First-principles data

In the lab, unstrained In2ZnSe4 (defect chalcopyrite, I-4) shows a = 5.711, c = 11.42 Å (298 K) and a density of 5.44 g/cm³. r2SCAN gives defect chalcopyrite In2ZnSe4 (+2.25% biaxial strain parallel to (001)) a cell parameter a of 5.878 Å, a length of lattice vector c of 11.36 Å, a crystallographic density D_x of 5.169 g/cm³, a mean nearest-neighbor separation of 2.523 Å, a shortest Zn–neighbor distance in the first coordination shell of 2.486 Å and a longest Zn bond length in the first coordination shell of 2.486 Å.
In experiments on InMo3Se3 (P63/m), a = 8.851 Å. PBEsol gives InMo3Se3 (space group P6_3/m, hexagonal) a cell parameter a of 8.745 Å, a length of lattice vector c of 4.478 Å, a crystallographic density D_x of 7.162 g/cm³, a mean nearest-neighbor separation of 2.692 Å, a shortest Mo–neighbor distance in the first coordination shell of 2.589 Å and a longest Mo bond length in the first coordination shell of 2.710 Å.